{"formula": "hcp Ru(0001) / ~4 Å melt-quenched TiO / hcp Ru(0001) junction", "case": "ground state among 3 small samples only, first-named layer at the bottom, close-packed rows parallel across the stack", "xc": "RPBE", "remark": "the same calculation in r2SCAN missed its lab check; a learned potential made the glass", "W_sep,rigid at the weakest cut [J m-2]": 2.39, "W_sep (relaxed) at the weakest rigid cut [J m-2]": 0.70, "rigid W_sep between the lower Ru and the TiO [J m-2]": 3.68, "rigid W_sep at the TiO/upper Ru interface [J m-2]": 3.75}
{"formula": "fcc iridium(111) electrodes sandwiching roughly 10 Å of melt-quenched Ti2ON", "case": "E_min of 3 small samples, layers bottom to top, close-packed rows parallel, leads mutually aligned", "xc": "DFT-PBEsol", "remark": "the same calculation in r2SCAN missed its lab check; a learned potential made the glass", "W_sep,rigid at the weakest cut [J m-2]": 3.94, "W_sep (relaxed) at the weakest rigid cut [J m-2]": 2.01, "rigid W_sep between the lower Ir and the Ti2ON [J m-2]": 5.61, "rigid W_sep at the Ti2ON/upper Ir interface [J m-2]": 5.60}